Computed values

At the r2SCAN ΔSCF on r2SCAN+rVV10 geometries level, a surface Mg atom (bonded to 5 O; 2.2 Å below the adsorbate-free surface's top heavy atom) beside intact adsorbed ZrCp(NMe2)3 on clean MgO(100) surface (coverage 0.71 per nm²) (remark: its lab check passed, but had no case like this; a bond of the surface opens) shows a core-level Mg 2p3/2 binding-energy shift (relative to the substrate's own line) of 0.28 eV, an initial-state part of the Mg 2p3/2 shift (relative to the substrate's own line) of 0.35 eV and a final-state (screening) part of the Mg 2p3/2 shift (relative to the substrate's own line) of -0.07 eV.